Computed values

| formula | symmetry | case | theory | remark | common logarithm of the vacancy content per matrix atom that puts half of the He in He–vacancy complexes at 100 °C | common logarithm of the vacancy content per matrix atom that puts half of the He in He–vacancy complexes at 400 °C | common logarithm of the vacancy content per matrix atom that puts half of the He in He–vacancy complexes at 800 °C |
|---|---|---|---|---|---|---|---|
| nickel silicide (Ni₃Si) | Pm-3m | one He atom captured by the Si monovacancy | r²SCAN | not checked against measurements | -47.9 | -26.6 | -16.7 |